DFT results

At the DFT-HSE06 level, potassium chloroaurate (P21/c) shows a computed HOMO-LUMO gap of 2.890 eV.
According to DFT-HSE06, a N dopant on an O site (4-fold site) in FeO8RbS2 (P-3) (1 of 24 replaced) (remark: not the ground state) has a computed HOMO-LUMO gap of 1.694 eV, a net spin magnetisation per cell of 16 μB and a largest on-site spin moment of 4.293 μB.
At the r2SCANh level, As4GeHg2Sn (I-4) (remark: doubtful: the k-points may have missed a band edge, or a crossing of bands) shows a computed HOMO-LUMO gap of 0.026 eV.
At the r2SCAN+SOC level, a Be dopant on a Si site in B20 cobalt monosilicide (25% Be substitution) shows a computed HOMO-LUMO gap of 0.000 eV.
According to BEEF-vdW, a K dopant on a Rb site in AuRbTe (P63/mmc) (1 of 8 replaced) has a computed HOMO-LUMO gap of 0.000 eV.
According to DFT-HSE06, Al5Ga3N7P (P3m1) has a computed HOMO-LUMO gap of 0.000 eV.
At the DD-RSH-CAM level, a Mg dopant on a Na site in Ba2H6LiNa (P4/mmm) (1 of 4 replaced) shows a computed HOMO-LUMO gap of 0.000 eV.
According to HSE12s, a neutral F self-interstitial in F6NiRh (P312) (24-atom simulation cell) has a computed HOMO-LUMO gap of 2.631 eV, a net spin magnetisation per cell of 8 μB and a largest on-site spin moment of 1.836 μB.